compound  symmetry  theory  resistivity times mean free path along worst axis [×10⁻¹⁶ Ω m²]
Y$_2$In$_3$Si  Pmm2  r²SCAN  25.5
Y$_3$Cu$_2$Ga$_4$  C2/m  r²SCAN  24.2